(0001) La4Ti3O12 surface (R-3, No. 148), atoms: as cut; r²SCAN+rVV10; semilocal ionisation potential IP = E_vac − EV 4.13 eV; χ (semilocal DFT) 0.71 eV
(10-14) TlErTe2 surface (R-3m, No. 166), atoms: as cut; r²SCAN+rVV10 (remark: 4f levels left out); semilocal ionisation potential IP = E_vac − EV 3.69 eV; χ (semilocal DFT) 2.94 eV
(010) ZnAlON surface (Pmc21, No. 26); r²SCAN+D3 (remark: about 0.5 eV less on a face of like energy); semilocal ionisation potential IP = E_vac − EV 6.18 eV; χ (semilocal DFT) 3.65 eV
(001) beta-Sr2SiO4 surface, atoms: as cut; r²SCAN+rVV10; semilocal ionisation potential IP = E_vac − EV 4.10 eV; χ (semilocal DFT) -1.32 eV
(0001) MgZrO3 surface (R-3, No. 148); r²SCAN+rVV10 (remark: about 1.3 eV more on a face of like energy); semilocal ionisation potential IP = E_vac − EV 6.01 eV; χ (semilocal DFT) 0.94 eV
zinc-blende MgSe (F-43m), (110) surface; DFT-r2SCAN; semilocal ionisation potential IP = E_vac − EV 6.56 eV; χ (semilocal DFT) 3.25 eV
(010) Cs2ZrO3 surface (Cmcm, No. 63); r²SCAN+rVV10; semilocal ionisation potential IP = E_vac − EV 4.10 eV; χ (semilocal DFT) -0.31 eV
Ga2MoO6 (Pbcn), (100) surface; r²SCAN+rVV10; semilocal ionisation potential IP = E_vac − EV 8.59 eV; χ (semilocal DFT) 6.46 eV
(001) AuSc3O6 surface (P-1, No. 2); DFT-r2SCAN; semilocal ionisation potential IP = E_vac − EV 7.04 eV; χ (semilocal DFT) 4.76 eV
(100) PtGeSe surface (Pca21, No. 29); r²SCAN+rVV10; semilocal ionisation potential IP = E_vac − EV 5.61 eV; χ (semilocal DFT) 4.81 eV
Na2PdF5 (P21/c), (001) surface; r²SCAN+rVV10 (remark: about 1.2 eV more on a face of like energy); semilocal ionisation potential IP = E_vac − EV 5.64 eV; χ (semilocal DFT) 4.35 eV
(110) CdZn3Te4 surface (I-42m, No. 121); r²SCAN+rVV10; semilocal ionisation potential IP = E_vac − EV 5.38 eV; χ (semilocal DFT) 3.66 eV
(102) Ag2CdSiTe4 surface (I-42m, No. 121); r²SCAN+rVV10; semilocal ionisation potential IP = E_vac − EV 5.22 eV; χ (semilocal DFT) 4.56 eV